{"compound": "monoclinic ordered In0.2Al0.8P0.6Sb0.4", "space_group": "Cm", "system": "carbon replacing phosphorus (site 3 of 3), on 1 of 9 sublattice sites", "method": "HSE06 hybrid DFT", "calculated maximum bandgap in the neighbourhood of the Fermi energy [eV]": 0.914, "calculated energy gap between occupied and unoccupied states [eV]": 0.000}
{"compound": "tetragonal NiAg6Zn", "space_group": "P4/mmm", "method": "r2SCAN meta-GGA", "volumetric mass density [g/cc]": 10.01, "nearest-neighbor distance averaged over all atoms [Å]": 2.813, "cell length a [Å]": 5.673, "unit-cell edge length c [Å]": 3.977, "mean separation ⟨d⟩ between silver and its 12 closest neighbors [Å]": 2.828}